Relaxed structures from a DFT study of Ru at the coincidence interface of Mo(110) with N-terminated TiN(111)

They can include metastable forms and reference structures, such as a clean host or a free molecule. Learned potentials proposed many of the starting structures, and made any amorphous part.

A periodic cell (Mo82N52RuTi39), relaxed in r2SCAN with the first 40 atoms held:
174
Lattice="7.2762 2.5725 0 -1.819 12.8626 0 -0.2757 -3.5504 21.373" pbc="T T T"
Ti 0.015 -1.74 17.378
Ti 2.944 -1.738 17.407
Ti 1.447 0.794 17.412
Ti 4.363 0.821 17.388
Ti 2.827 3.326 17.446
Ti 5.783 3.336 17.439
Ti 4.052 11.103 17.44
Ti -0.108 3.313 17.484
Ti 4.223 5.902 17.507
Ti -0.28 8.522 17.497
Ti 1.272 5.947 17.57
Ti 2.655 8.497 17.606
Ti 5.615 8.504 17.551
N -0.018 -0.075 18.58
N 2.939 -0.001 18.638
N 1.364 2.379 18.619
N 4.292 2.438 18.578
N 1.493 -2.5 18.743
N 5.896 0.07 18.739
N 2.763 4.922 18.721
N 5.657 4.893 18.734
N -0.099 4.889 18.769
N 4.308 7.502 18.804
N 2.532 10.395 18.79
N 5.403 10.395 18.83
N 1.118 7.726 18.938
Mo 1.327 3.854 20.045
Mo 0.167 -1.526 20.117
Mo 2.932 -1.48 20.129
Mo 4.039 3.883 20.07
Mo 5.771 6.43 20.092
Mo 2.882 6.502 20.074
Mo -0.609 1.146 20.228
Mo 2.06 1.147 20.243
Mo 4.737 1.131 20.185
Mo -0.511 8.806 20.2
Mo 3.935 11.397 20.162
Mo 0.17 6.25 20.304
Mo 4.79 8.903 20.287
Mo 2.164 9.014 20.381
Mo 1.47 3.448 1.01
Mo 6.908 3.448 1.048
Mo 4.184 3.452 1.038
Mo 6.003 6.042 0.972
Mo 0.536 6.062 1.008
Mo 3.256 6.061 0.97
Mo 2.375 8.623 1.023
Mo 5.086 8.643 1.017
Mo 2.343 0.897 1.081
Mo -0.374 8.598 1.102
Mo -1.283 11.191 1.12
Mo 1.452 11.171 1.129
Mo 4.182 11.165 1.11
Mo 3.269 13.779 1.148
Mo 0.515 2.2 3.286
Mo 3.233 2.198 3.304
Mo 5.978 2.194 3.302
Mo -0.35 4.762 3.265
Mo 2.363 4.767 3.26
Mo 5.072 4.762 3.264
Mo 1.481 7.325 3.279
Mo 4.207 7.326 3.272
Mo 0.547 9.886 3.322
Mo 3.286 9.887 3.315
Mo 6.017 9.887 3.3
Mo -0.388 12.473 3.307
Mo 2.344 12.471 3.323
Mo 5.083 12.465 3.333
Mo 2.349 0.9 5.511
Mo 1.44 3.504 5.524
Mo 4.186 3.493 5.487
Mo 6.907 3.48 5.496
Mo 3.285 6.047 5.517
Mo 0.559 6.054 5.496
Mo 6.013 6.051 5.523
Mo -0.371 8.603 5.523
Mo 2.368 8.603 5.516
Mo 5.112 8.606 5.517
Mo -1.293 11.17 5.51
Mo 1.432 11.17 5.517
Mo 4.168 11.172 5.521
Mo 3.252 13.747 5.511
Mo 1.385 -0.437 7.724
Mo 0.603 2.195 7.747
Mo 3.266 2.189 7.709
Mo 5.958 2.157 7.692
Mo 2.47 4.804 7.734
Mo 5.204 4.837 7.74
Mo 1.471 7.312 7.745
Mo 4.244 7.36 7.742
Mo 2.28 12.426 7.747
Ru -0.294 4.839 7.754
Mo -1.269 7.335 7.758
Mo 0.504 9.857 7.766
Mo 3.263 9.862 7.764
Mo 5.017 12.435 7.763
Mo 4.569 0.78 10.038
Mo -0.165 3.315 10.024
Mo 1.223 5.86 10.045
Mo -0.219 8.448 10.031
Mo 2.659 8.437 10.033
Mo 5.564 8.43 9.99
Mo 1.291 11.043 10.02
Mo 4.17 11.036 10.031
Mo -1.605 11.065 10.021
Mo 1.58 0.748 10.067
Mo 2.814 3.3 10.062
Mo 5.833 3.299 10.059
Mo 4.162 5.88 10.067
N 3.045 -0.067 11.285
N 0.057 -0.042 11.285
N 1.338 2.539 11.306
N 4.342 2.539 11.3
N -0.228 5.062 11.329
N 2.718 5.07 11.343
N 5.686 5.087 11.322
N 1.226 7.592 11.338
N 4.143 7.621 11.335
N -0.201 10.19 11.311
N 2.698 10.171 11.321
N 5.598 10.154 11.322
N 4.163 12.778 11.294
Ti 1.516 -0.929 12.513
Ti 2.888 1.67 12.525
Ti 5.845 1.655 12.511
Ti 2.637 11.92 12.531
Ti -0.069 1.676 12.557
Ti 1.307 4.229 12.578
Ti 4.259 4.241 12.571
Ti -0.204 6.762 12.603
Ti 2.722 6.777 12.61
Ti 5.651 6.787 12.596
Ti -1.706 9.334 12.557
Ti 1.226 9.334 12.59
Ti 4.148 9.337 12.598
N 0.062 -1.797 13.729
N 1.453 0.78 13.715
N 4.394 0.782 13.715
N 5.773 3.354 13.731
N 1.177 11.058 13.748
N -0.125 3.362 13.781
N 2.822 3.357 13.753
N 1.269 5.927 13.808
N 4.207 5.931 13.799
N -0.238 8.48 13.791
N 2.687 8.481 13.809
N 5.614 8.492 13.812
N 4.109 11.053 13.77
Ti 0.004 -0.078 14.973
Ti 2.946 -0.089 14.978
Ti 5.877 -0.095 14.994
Ti 1.377 2.478 14.981
Ti 4.334 2.492 14.98
Ti 2.759 5.049 15.027
Ti 5.706 5.052 15
Ti -0.285 10.197 15.02
Ti 2.653 10.192 15.045
Ti -0.175 5.048 15.065
Ti 1.235 7.625 15.092
Ti 4.162 7.627 15.085
Ti 5.588 10.2 15.069
N 1.483 -0.926 16.182
N 4.418 -0.926 16.212
N -0.068 1.631 16.207
N 2.879 1.638 16.179
N 5.821 1.644 16.173
N 4.266 4.202 16.236
N -1.741 9.356 16.246
N 1.317 4.204 16.281
N -0.211 6.768 16.337
N 2.72 6.77 16.339
N 5.658 6.769 16.305
N 1.203 9.347 16.299
N 4.124 9.34 16.334

A periodic cell (Mo82N52RuTi39), relaxed in r2SCAN with the first 40 atoms held:
174
Lattice="7.2762 2.5725 0 -1.819 12.8626 0 -0.2757 -3.5504 21.373" pbc="T T T"
Ti 0.015 -1.74 17.378
Ti 2.944 -1.738 17.407
Ti 1.447 0.794 17.412
Ti 4.363 0.821 17.388
Ti 2.827 3.326 17.446
Ti 5.783 3.336 17.439
Ti 4.052 11.103 17.44
Ti -0.108 3.313 17.484
Ti 4.223 5.902 17.507
Ti -0.28 8.522 17.497
Ti 1.272 5.947 17.57
Ti 2.655 8.497 17.606
Ti 5.615 8.504 17.551
N -0.018 -0.075 18.58
N 2.939 -0.001 18.638
N 1.364 2.379 18.619
N 4.292 2.438 18.578
N 1.493 -2.5 18.743
N 5.896 0.07 18.739
N 2.763 4.922 18.721
N 5.657 4.893 18.734
N -0.099 4.889 18.769
N 4.308 7.502 18.804
N 2.532 10.395 18.79
N 5.403 10.395 18.83
N 1.118 7.726 18.938
Mo 1.327 3.854 20.045
Mo 0.167 -1.526 20.117
Mo 2.932 -1.48 20.129
Mo 4.039 3.883 20.07
Mo 5.771 6.43 20.092
Mo 2.882 6.502 20.074
Mo -0.609 1.146 20.228
Mo 2.06 1.147 20.243
Mo 4.737 1.131 20.185
Mo -0.511 8.806 20.2
Mo 3.935 11.397 20.162
Mo 0.17 6.25 20.304
Mo 4.79 8.903 20.287
Mo 2.164 9.014 20.381
Mo 1.465 3.448 1.01
Mo 4.178 3.452 1.036
Mo 6.9 3.451 1.05
Mo 5.997 6.042 0.971
Mo 0.529 6.063 1.006
Mo 3.25 6.062 0.972
Mo 2.368 8.625 1.021
Mo 5.078 8.643 1.019
Mo 2.336 0.896 1.08
Mo -0.38 8.597 1.106
Mo -1.289 11.191 1.12
Mo 1.443 11.172 1.128
Mo 4.175 11.166 1.11
Mo 3.265 13.779 1.148
Mo 0.497 2.2 3.288
Mo 3.227 2.194 3.296
Mo 5.964 2.193 3.302
Mo -0.366 4.761 3.261
Mo 2.347 4.762 3.251
Mo 5.059 4.768 3.275
Mo 1.469 7.32 3.291
Mo 4.192 7.33 3.27
Mo 0.537 9.884 3.327
Mo 3.27 9.888 3.311
Mo 6.006 9.89 3.293
Mo -0.402 12.473 3.309
Mo 2.331 12.47 3.324
Mo 5.072 12.463 3.335
Mo 2.328 0.897 5.508
Mo 1.441 3.492 5.498
Mo 4.165 3.488 5.486
Mo 6.883 3.481 5.503
Mo 0.536 6.041 5.513
Mo 3.268 6.045 5.518
Mo 5.974 6.073 5.537
Mo -0.388 8.602 5.525
Mo 2.36 8.599 5.523
Mo 5.085 8.62 5.499
Mo -1.315 11.171 5.509
Mo 1.414 11.171 5.517
Mo 4.149 11.171 5.522
Mo 3.237 13.744 5.509
Mo 1.353 -0.434 7.725
Mo 5.931 2.145 7.703
Mo 0.557 2.218 7.737
Mo 3.24 2.176 7.696
Mo -0.297 4.802 7.737
Mo 2.461 4.844 7.727
Mo 1.466 7.346 7.746
Mo 5.159 4.79 7.757
Mo -1.305 7.288 7.759
Ru 4.188 7.403 7.768
Mo 0.479 9.852 7.766
Mo 3.225 9.893 7.763
Mo 2.255 12.431 7.751
Mo 5.003 12.423 7.761
Mo 4.572 0.778 10.04
Mo 4.191 5.873 10.029
Mo -0.224 8.441 10.028
Mo 2.678 8.426 9.992
Mo 5.589 8.426 10.043
Mo 1.289 11.047 10.023
Mo 4.178 11.025 10.021
Mo -1.598 11.054 10.017
Mo 1.607 0.754 10.058
Mo -0.135 3.307 10.072
Mo 2.839 3.3 10.053
Mo 5.86 3.296 10.065
Mo 1.239 5.871 10.057
N 3.054 -0.07 11.288
N 0.082 -0.049 11.283
N 1.38 2.529 11.321
N 4.354 2.54 11.294
N -0.208 5.058 11.347
N 2.752 5.074 11.331
N 5.678 5.091 11.325
N 1.239 7.607 11.333
N 4.138 7.613 11.331
N -0.198 10.182 11.309
N 2.7 10.158 11.312
N 5.605 10.159 11.33
N 4.17 12.77 11.293
Ti 1.526 -0.928 12.517
Ti 5.855 1.648 12.508
Ti 2.901 1.671 12.526
Ti 2.648 11.917 12.529
Ti -0.057 1.672 12.55
Ti 1.324 4.231 12.584
Ti 4.266 4.24 12.576
Ti -0.197 6.766 12.612
Ti 2.732 6.781 12.602
Ti 5.655 6.784 12.594
Ti -1.697 9.331 12.564
Ti 1.229 9.335 12.588
Ti 4.153 9.331 12.591
N 0.069 -1.8 13.727
N 1.459 0.78 13.717
N 4.404 0.78 13.717
N 5.784 3.353 13.728
N 1.185 11.057 13.748
N -0.116 3.36 13.779
N 2.83 3.356 13.755
N 1.278 5.927 13.808
N 4.214 5.931 13.8
N -0.231 8.478 13.793
N 2.693 8.482 13.808
N 5.619 8.491 13.811
N 4.113 11.05 13.77
Ti 0.007 -0.082 14.973
Ti 2.953 -0.092 14.978
Ti 5.88 -0.094 14.997
Ti 1.386 2.477 14.981
Ti 4.34 2.493 14.979
Ti 2.767 5.05 15.028
Ti 5.714 5.051 15.002
Ti -0.281 10.194 15.018
Ti 2.656 10.192 15.047
Ti -0.171 5.046 15.063
Ti 1.24 7.624 15.092
Ti 4.169 7.627 15.087
Ti 5.591 10.199 15.066
N 1.485 -0.927 16.182
N 4.421 -0.927 16.212
N -0.064 1.63 16.206
N 2.883 1.637 16.18
N 5.824 1.643 16.174
N 4.27 4.201 16.236
N -1.739 9.355 16.247
N 1.32 4.204 16.28
N -0.209 6.768 16.337
N 2.723 6.771 16.34
N 5.662 6.768 16.305
N 1.205 9.346 16.299
N 4.126 9.34 16.334

A periodic cell (Mo82N52RuTi39), relaxed in r2SCAN with the first 40 atoms held:
174
Lattice="7.2762 2.5725 0 -1.819 12.8626 0 -0.2757 -3.5504 21.373" pbc="T T T"
Ti 0.015 -1.74 17.378
Ti 2.944 -1.738 17.407
Ti 1.447 0.794 17.412
Ti 4.363 0.821 17.388
Ti 2.827 3.326 17.446
Ti 5.783 3.336 17.439
Ti 4.052 11.103 17.44
Ti -0.108 3.313 17.484
Ti 4.223 5.902 17.507
Ti -0.28 8.522 17.497
Ti 1.272 5.947 17.57
Ti 2.655 8.497 17.606
Ti 5.615 8.504 17.551
N -0.018 -0.075 18.58
N 2.939 -0.001 18.638
N 1.364 2.379 18.619
N 4.292 2.438 18.578
N 1.493 -2.5 18.743
N 5.896 0.07 18.739
N 2.763 4.922 18.721
N 5.657 4.893 18.734
N -0.099 4.889 18.769
N 4.308 7.502 18.804
N 2.532 10.395 18.79
N 5.403 10.395 18.83
N 1.118 7.726 18.938
Mo 1.327 3.854 20.045
Mo 0.167 -1.526 20.117
Mo 2.932 -1.48 20.129
Mo 4.039 3.883 20.07
Mo 5.771 6.43 20.092
Mo 2.882 6.502 20.074
Mo -0.609 1.146 20.228
Mo 2.06 1.147 20.243
Mo 4.737 1.131 20.185
Mo -0.511 8.806 20.2
Mo 3.935 11.397 20.162
Mo 0.17 6.25 20.304
Mo 4.79 8.903 20.287
Mo 2.164 9.014 20.381
Mo 1.477 3.447 1.012
Mo 4.19 3.45 1.038
Mo 6.008 6.038 0.971
Mo 0.542 6.061 1.007
Mo 3.263 6.059 0.971
Mo 2.382 8.624 1.019
Mo 5.094 8.641 1.02
Mo 2.35 0.892 1.078
Mo 6.914 3.447 1.05
Mo -0.366 8.596 1.102
Mo -1.279 11.19 1.12
Mo 1.458 11.17 1.128
Mo 4.19 11.164 1.11
Mo 3.277 13.778 1.149
Mo 0.527 2.191 3.274
Mo 3.25 2.198 3.304
Mo 5.984 2.196 3.311
Mo -0.336 4.756 3.267
Mo 2.379 4.766 3.264
Mo 5.086 4.765 3.272
Mo 1.491 7.32 3.287
Mo 4.218 7.33 3.26
Mo 0.557 9.887 3.32
Mo 3.296 9.887 3.309
Mo 6.033 9.885 3.304
Mo -0.374 12.473 3.307
Mo 2.357 12.47 3.323
Mo 5.096 12.463 3.333
Mo 2.369 0.899 5.509
Mo 1.477 3.487 5.517
Mo 4.185 3.502 5.512
Mo 6.928 3.483 5.495
Mo 0.586 6.037 5.514
Mo 6.03 6.047 5.515
Mo 3.306 6.06 5.503
Mo -0.353 8.602 5.523
Mo 2.383 8.604 5.511
Mo 5.119 8.607 5.511
Mo -1.278 11.169 5.509
Mo 1.452 11.168 5.517
Mo 4.184 11.169 5.521
Mo 3.275 13.747 5.512
Mo 1.406 -0.431 7.714
Mo 0.645 2.247 7.75
Mo 3.302 2.161 7.71
Mo 5.981 2.165 7.698
Mo -0.261 4.803 7.734
Mo 5.225 4.797 7.742
Mo 1.51 7.35 7.747
Mo 4.245 7.328 7.733
Mo 2.308 12.423 7.746
Ru 2.496 4.833 7.751
Mo -1.23 7.304 7.76
Mo 0.516 9.867 7.768
Mo 3.287 9.864 7.764
Mo 5.039 12.427 7.761
Mo 2.782 3.305 10.019
Mo 1.187 5.866 9.99
Mo 4.148 5.869 10.049
Mo 2.666 8.444 10.038
Mo 5.55 8.439 10.036
Mo -0.224 8.458 10.038
Mo 4.175 11.03 10.026
Mo -1.602 11.071 10.019
Mo 1.29 11.055 10.021
Mo 1.563 0.746 10.064
Mo 4.553 0.777 10.051
Mo -0.183 3.316 10.072
Mo 5.803 3.294 10.063
N 3.028 -0.061 11.288
N 0.046 -0.04 11.287
N 1.349 2.532 11.311
N 4.301 2.55 11.289
N -0.222 5.066 11.333
N 2.697 5.076 11.321
N 5.653 5.083 11.334
N 1.219 7.586 11.33
N 4.129 7.604 11.34
N -0.204 10.196 11.31
N 2.697 10.18 11.323
N 5.596 10.168 11.333
N 4.16 12.777 11.291
Ti 1.508 -0.925 12.516
Ti 2.877 1.675 12.532
Ti 5.833 1.654 12.508
Ti 2.629 11.921 12.527
Ti -0.077 1.675 12.554
Ti 1.306 4.232 12.579
Ti 4.241 4.241 12.563
Ti -0.207 6.769 12.608
Ti 2.714 6.772 12.602
Ti 5.643 6.782 12.604
Ti -1.714 9.338 12.56
Ti 1.219 9.335 12.584
Ti 4.144 9.336 12.601
N 0.054 -1.794 13.726
N 1.442 0.781 13.718
N 4.39 0.783 13.714
N 5.765 3.355 13.729
N 1.173 11.06 13.749
N -0.131 3.361 13.779
N 2.814 3.359 13.756
N 1.265 5.929 13.809
N 4.199 5.93 13.799
N -0.241 8.482 13.791
N 2.682 8.483 13.807
N 5.609 8.492 13.812
N 4.103 11.053 13.771
Ti -0.001 -0.079 14.975
Ti 2.944 -0.086 14.979
Ti 5.873 -0.092 14.995
Ti 1.369 2.48 14.979
Ti 4.328 2.493 14.978
Ti 2.755 5.05 15.029
Ti 5.7 5.052 15
Ti -0.288 10.196 15.018
Ti 2.649 10.194 15.048
Ti -0.18 5.047 15.063
Ti 1.232 7.627 15.094
Ti 4.157 7.629 15.084
Ti 5.586 10.199 15.068
N 1.48 -0.926 16.181
N 4.416 -0.926 16.212
N -0.072 1.631 16.207
N 2.875 1.639 16.18
N 5.817 1.645 16.173
N 4.263 4.202 16.236
N -1.743 9.356 16.246
N 1.314 4.204 16.281
N -0.212 6.769 16.337
N 2.718 6.77 16.34
N 5.656 6.769 16.305
N 1.201 9.347 16.297
N 4.122 9.341 16.333

A periodic cell (Mo82N52RuTi39), relaxed in r2SCAN with the first 40 atoms held:
174
Lattice="7.2762 2.5725 0 -1.819 12.8626 0 -0.2757 -3.5504 21.373" pbc="T T T"
Ti 0.015 -1.74 17.378
Ti 2.944 -1.738 17.407
Ti 1.447 0.794 17.412
Ti 4.363 0.821 17.388
Ti 2.827 3.326 17.446
Ti 5.783 3.336 17.439
Ti 4.052 11.103 17.44
Ti -0.108 3.313 17.484
Ti 4.223 5.902 17.507
Ti -0.28 8.522 17.497
Ti 1.272 5.947 17.57
Ti 2.655 8.497 17.606
Ti 5.615 8.504 17.551
N -0.018 -0.075 18.58
N 2.939 -0.001 18.638
N 1.364 2.379 18.619
N 4.292 2.438 18.578
N 1.493 -2.5 18.743
N 5.896 0.07 18.739
N 2.763 4.922 18.721
N 5.657 4.893 18.734
N -0.099 4.889 18.769
N 4.308 7.502 18.804
N 2.532 10.395 18.79
N 5.403 10.395 18.83
N 1.118 7.726 18.938
Mo 1.327 3.854 20.045
Mo 0.167 -1.526 20.117
Mo 2.932 -1.48 20.129
Mo 4.039 3.883 20.07
Mo 5.771 6.43 20.092
Mo 2.882 6.502 20.074
Mo -0.609 1.146 20.228
Mo 2.06 1.147 20.243
Mo 4.737 1.131 20.185
Mo -0.511 8.806 20.2
Mo 3.935 11.397 20.162
Mo 0.17 6.25 20.304
Mo 4.79 8.903 20.287
Mo 2.164 9.014 20.381
Mo 1.46 3.448 1.009
Mo 4.172 3.454 1.037
Mo 6.894 3.451 1.05
Mo 5.991 6.044 0.971
Mo 0.523 6.064 1.008
Mo 3.245 6.062 0.971
Mo 2.363 8.625 1.023
Mo 5.071 8.645 1.015
Mo 2.333 0.896 1.079
Mo -0.387 8.6 1.104
Mo -1.297 11.193 1.12
Mo 1.438 11.174 1.128
Mo 4.169 11.166 1.113
Mo 3.26 13.78 1.148
Mo 0.492 2.197 3.28
Mo 3.216 2.194 3.294
Mo 5.952 2.194 3.303
Mo -0.379 4.759 3.251
Mo 2.338 4.769 3.26
Mo 5.043 4.771 3.279
Mo 1.456 7.326 3.29
Mo 4.18 7.33 3.267
Mo 0.523 9.886 3.325
Mo 3.262 9.892 3.304
Mo 5.996 9.886 3.303
Mo -0.413 12.473 3.308
Mo 2.322 12.47 3.324
Mo 5.065 12.462 3.339
Mo 2.316 0.894 5.505
Mo 1.425 3.49 5.493
Mo 4.144 3.492 5.493
Mo 6.868 3.478 5.498
Mo 0.522 6.038 5.505
Mo 3.232 6.071 5.539
Mo 5.978 6.06 5.511
Mo -0.393 8.599 5.533
Mo 2.338 8.614 5.505
Mo 5.065 8.611 5.515
Mo -1.331 11.173 5.511
Mo 1.399 11.17 5.518
Mo 4.133 11.172 5.521
Mo 3.22 13.747 5.508
Mo 1.331 -0.428 7.728
Mo 0.538 2.21 7.724
Mo 3.216 2.162 7.699
Mo 5.902 2.152 7.704
Mo -0.289 4.846 7.722
Mo 2.423 4.812 7.748
Mo 5.12 4.808 7.744
Mo 2.24 12.422 7.748
Mo -1.312 7.328 7.751
Ru 1.396 7.398 7.771
Mo 4.214 7.361 7.752
Mo 3.194 9.842 7.767
Mo 0.444 9.886 7.768
Mo 4.977 12.42 7.764
Mo 4.582 0.772 10.032
Mo 1.269 5.858 10.029
Mo -0.203 8.43 9.995
Mo 2.694 8.425 10.04
Mo 5.598 8.439 10.045
Mo 1.295 11.037 10.012
Mo 4.171 11.02 10.021
Mo -1.599 11.06 10.018
Mo 1.611 0.758 10.06
Mo -0.129 3.311 10.057
Mo 2.857 3.293 10.056
Mo 5.884 3.301 10.068
Mo 4.208 5.871 10.084
N 0.093 -0.053 11.287
N 3.061 -0.077 11.284
N 1.38 2.535 11.311
N 4.374 2.536 11.291
N -0.18 5.063 11.336
N 2.742 5.072 11.339
N 5.712 5.084 11.342
N 1.233 7.596 11.328
N 4.154 7.616 11.347
N -0.197 10.171 11.3
N 2.707 10.161 11.32
N 5.615 10.174 11.326
N 4.173 12.767 11.292
Ti 1.534 -0.929 12.516
Ti 2.91 1.665 12.521
Ti 5.863 1.652 12.512
Ti 2.656 11.911 12.533
Ti -0.046 1.672 12.551
Ti 1.326 4.23 12.59
Ti 4.275 4.239 12.571
Ti -0.189 6.77 12.603
Ti 2.732 6.778 12.601
Ti 5.667 6.788 12.599
Ti -1.696 9.331 12.563
Ti 1.233 9.329 12.578
Ti 4.158 9.334 12.604
N 0.075 -1.801 13.727
N 1.467 0.778 13.718
N 4.409 0.777 13.713
N 5.789 3.352 13.73
N 1.188 11.054 13.748
N -0.111 3.36 13.781
N 2.838 3.355 13.753
N 1.282 5.928 13.809
N 4.22 5.93 13.799
N -0.226 8.479 13.792
N 2.696 8.481 13.808
N 5.627 8.491 13.811
N 4.119 11.05 13.772
Ti 0.014 -0.084 14.973
Ti 2.954 -0.09 14.98
Ti 5.884 -0.097 14.994
Ti 1.39 2.476 14.981
Ti 4.342 2.489 14.979
Ti 2.772 5.05 15.03
Ti 5.721 5.048 15.002
Ti -0.278 10.194 15.02
Ti 2.659 10.192 15.044
Ti -0.165 5.049 15.067
Ti 1.246 7.624 15.094
Ti 4.172 7.626 15.085
Ti 5.593 10.198 15.066
N 1.488 -0.928 16.181
N 4.422 -0.927 16.213
N -0.06 1.629 16.207
N 2.885 1.637 16.18
N 5.826 1.643 16.173
N 4.273 4.201 16.236
N -1.737 9.355 16.247
N 1.322 4.203 16.28
N -0.207 6.769 16.337
N 2.725 6.771 16.34
N 5.664 6.768 16.305
N 1.207 9.346 16.299
N 4.127 9.34 16.334

A periodic cell (Mo82N52RuTi39), relaxed in r2SCAN with the first 40 atoms held:
174
Lattice="7.2762 2.5725 0 -1.819 12.8626 0 -0.2757 -3.5504 21.373" pbc="T T T"
Ti 0.015 -1.74 17.378
Ti 2.944 -1.738 17.407
Ti 1.447 0.794 17.412
Ti 4.363 0.821 17.388
Ti 2.827 3.326 17.446
Ti 5.783 3.336 17.439
Ti 4.052 11.103 17.44
Ti -0.108 3.313 17.484
Ti 4.223 5.902 17.507
Ti -0.28 8.522 17.497
Ti 1.272 5.947 17.57
Ti 2.655 8.497 17.606
Ti 5.615 8.504 17.551
N -0.018 -0.075 18.58
N 2.939 -0.001 18.638
N 1.364 2.379 18.619
N 4.292 2.438 18.578
N 1.493 -2.5 18.743
N 5.896 0.07 18.739
N 2.763 4.922 18.721
N 5.657 4.893 18.734
N -0.099 4.889 18.769
N 4.308 7.502 18.804
N 2.532 10.395 18.79
N 5.403 10.395 18.83
N 1.118 7.726 18.938
Mo 1.327 3.854 20.045
Mo 0.167 -1.526 20.117
Mo 2.932 -1.48 20.129
Mo 4.039 3.883 20.07
Mo 5.771 6.43 20.092
Mo 2.882 6.502 20.074
Mo -0.609 1.146 20.228
Mo 2.06 1.147 20.243
Mo 4.737 1.131 20.185
Mo -0.511 8.806 20.2
Mo 3.935 11.397 20.162
Mo 0.17 6.25 20.304
Mo 4.79 8.903 20.287
Mo 2.164 9.014 20.381
Mo 1.481 3.443 1.008
Mo 4.196 3.45 1.039
Mo 6.919 3.446 1.049
Mo 6.014 6.038 0.971
Mo 0.548 6.058 1.008
Mo 3.268 6.058 0.971
Mo 2.387 8.621 1.021
Mo 5.097 8.642 1.016
Mo 2.356 0.893 1.082
Mo -0.36 8.595 1.101
Mo -1.272 11.19 1.121
Mo 1.461 11.169 1.129
Mo 4.195 11.162 1.11
Mo 3.284 13.776 1.146
Mo 0.538 2.195 3.282
Mo 3.261 2.19 3.29
Mo 5.998 2.195 3.31
Mo -0.327 4.761 3.253
Mo 2.391 4.761 3.265
Mo 5.101 4.764 3.277
Mo 1.504 7.319 3.289
Mo 4.228 7.324 3.269
Mo 0.568 9.884 3.32
Mo 3.304 9.888 3.307
Mo 6.04 9.884 3.298
Mo -0.369 12.474 3.314
Mo 2.369 12.469 3.323
Mo 5.106 12.463 3.333
Mo 2.389 0.903 5.506
Mo 1.49 3.478 5.503
Mo 4.219 3.493 5.506
Mo 6.93 3.488 5.512
Mo 0.589 6.038 5.508
Mo 3.328 6.042 5.518
Mo 6.046 6.059 5.508
Mo -0.341 8.6 5.524
Mo 2.398 8.603 5.513
Mo 5.131 8.61 5.503
Mo -1.258 11.167 5.508
Mo 1.465 11.166 5.515
Mo 4.201 11.168 5.521
Mo 3.289 13.749 5.513
Mo 1.43 -0.421 7.715
Mo 6.009 2.136 7.687
Mo 3.339 2.213 7.728
Mo -0.266 4.774 7.721
Mo 2.497 4.806 7.732
Ru 5.266 4.813 7.748
Mo 1.541 7.324 7.747
Mo 4.279 7.36 7.737
Mo 2.325 12.425 7.738
Mo 0.679 2.211 7.75
Mo -1.213 7.306 7.761
Mo 0.534 9.86 7.767
Mo 3.295 9.875 7.767
Mo 5.062 12.424 7.761
Mo 4.543 0.775 10.048
Mo 5.77 3.291 10.021
Mo 1.185 5.876 10.043
Mo 4.103 5.878 9.992
Mo 5.557 8.443 10.042
Mo -0.222 8.454 10.036
Mo 2.66 8.45 10.042
Mo 4.173 11.04 10.027
Mo -1.612 11.077 10.028
Mo 1.293 11.061 10.017
Mo 1.527 0.735 10.074
Mo -0.195 3.314 10.056
Mo 2.768 3.311 10.071
N 3.02 -0.056 11.285
N 0.002 -0.028 11.281
N 1.319 2.53 11.322
N 4.308 2.542 11.296
N -0.236 5.054 11.342
N 2.703 5.081 11.329
N 5.631 5.089 11.306
N 1.218 7.601 11.343
N 4.123 7.597 11.335
N -0.207 10.197 11.307
N 2.694 10.184 11.322
N 5.595 10.176 11.335
N 4.149 12.783 11.293
Ti 1.495 -0.923 12.511
Ti -0.098 1.679 12.546
Ti 2.869 1.675 12.531
Ti 5.826 1.66 12.515
Ti 2.62 11.925 12.53
Ti 1.294 4.228 12.587
Ti 4.242 4.246 12.565
Ti -0.213 6.768 12.613
Ti 2.712 6.779 12.607
Ti 5.633 6.777 12.595
Ti -1.721 9.34 12.556
Ti 1.213 9.34 12.586
Ti 4.139 9.337 12.596
N 0.049 -1.794 13.727
N 1.435 0.783 13.715
N 4.381 0.783 13.716
N 5.758 3.357 13.731
N 1.164 11.064 13.747
N -0.139 3.361 13.78
N 2.808 3.359 13.754
N 1.259 5.929 13.81
N 4.194 5.933 13.801
N -0.247 8.482 13.792
N 2.678 8.486 13.807
N 5.603 8.493 13.812
N 4.099 11.056 13.771
Ti -0.006 -0.078 14.972
Ti 2.94 -0.087 14.981
Ti 5.87 -0.09 14.995
Ti 1.364 2.479 14.98
Ti 4.321 2.494 14.977
Ti 2.75 5.049 15.028
Ti 5.696 5.052 15.002
Ti -0.292 10.199 15.018
Ti 2.646 10.194 15.047
Ti -0.186 5.048 15.063
Ti 1.23 7.626 15.095
Ti 4.154 7.632 15.087
Ti 5.582 10.202 15.071
N 1.477 -0.925 16.181
N 4.414 -0.926 16.212
N -0.075 1.631 16.207
N 2.872 1.639 16.18
N 5.815 1.646 16.173
N 4.261 4.202 16.237
N -1.745 9.358 16.246
N 1.312 4.205 16.281
N -0.214 6.769 16.337
N 2.717 6.771 16.34
N 5.654 6.769 16.305
N 1.199 9.348 16.298
N 4.12 9.341 16.333
